Computed values

Ru₃B (110) surface in Cmcm, slab thickness = 10.6 Å
functional: optB88-vdW
theoretical band gap Eg: 0.00 eV

CdGdPd₂ in Fm3̄m
functional: PBEsol
density of states N(E) averaged over approximately EF ± 0.4 eV: 0.582 states/eV per atom
spin polarization near the Fermi level: -4.23 %
maximum local spin moment: 6.813 μ_B

Ga₄Al₂P₃As₃ in P4̄m2, In-on-Ga substitution (In_Ga) (site 1 of 2), 1/16 substitution
functional: r²SCAN+D3(BJ)
remark: doubtful: it includes the strain energy of another functional's geometry
substitutional energy: 0.39 eV

Sr₂CuSi₂O₇ in P4̄2₁m, N-on-O substitution (N_O) (site 1 of 3), 3.57% N doping
functional: r²SCAN
remark: doubtful
theoretical maximum gap around the Fermi energy: 2.275 eV

MnNi₃Ga₂ (101̄0) surface in P3̄m1, slab thickness = 10.5 Å
functional: PET-OMat-S (machine-learned potential)
surface energy per unit area: 1.67 J/m2

ordered InSn₀.₅Si₀.₅O₃ in P31m
functional: AM05
remark: doubtful: it includes the strain energy of another functional's geometry
mixing energy relative to InSiO₃ and InSnO₃ in the P3̄1m structure: -18.02 meV atom⁻¹

KNaTeBr₆ (112̄0) surface in P312, slab thickness = 7.3 Å
functional: EV93
electron affinity: 3.97 eV

FrNa₂LiCu₂P₂ in C2/m
functional: HSE06
theoretical band gap Eg: 1.46 eV

Sc₄NiCu₂Ga (112̄0) surface in R3̄m, slab thickness = 9.1 Å
functional: r²SCAN
density of states N(E) averaged over approximately EF ± 0.2 eV: 0.678 states/eV per atom

In₃Al₃N₅As in Cm
functional: PET-OMat-S (machine-learned potential)
VRH shear modulus G: 50.89 GPa
isotropic Young's modulus in the Voigt–Reuss–Hill (VRH) scheme: 132.2 GPa
largest normal-mode wavenumber at the simulation cell's Brillouin-zone center: 640.1 cm-1
Poisson's ratio (Voigt–Reuss–Hill average): 0.299
HV (empirical estimate): 7.685 GPa
isotropic aggregate VP: 5.783 km/s

ordered CrGaSe₂.₅S₀.₅ in Cm
functional: optB88-vdW
remark: doubtful: it includes the strain energy of another functional's geometry
mixing energy relative to CrGaSe₃ and CrGaS₃ in the Cmc21 structure: 5.581 meV atom⁻¹

W2TiMoSi4 in Pmm2, neutral Ti vacancy (next to 6 Si, 2 Ti and 4 W), 32-atom cell, from the pure elements
functional: BEEF-vdW
remark: doubtful: it includes the strain energy of another functional's geometry
formation energy E_f: 2.12 eV

C₂N₂H₅Cl in Cmc2₁, two-dimensional structure, 2 ML
functional: r²SCAN+D3(BJ)
conduction-band effective mass: 4.22 m0

In₂Ga₃AlAs₆ in P2, neutral In vacancy (V_In), pure-element reservoirs, 24-atom supercell
functional: HSE06
remark: doubtful: it includes the strain energy of another functional's geometry
formation energy E_f: 4.10 eV

rubidium aluminate (RbAlO₂) in I4̄2d, (110)-oriented surface, slab thickness = 15.8 Å
functional: HSE06
electron affinity: 1.17 eV

GeSi₃C₃Sn in P1, neutral native Sn interstitial (Snᵢ), 32-atom simulation cell
functional: LDA
density of states N(E) averaged over approximately EF ± 0.4 eV: 0.147 states/eV per atom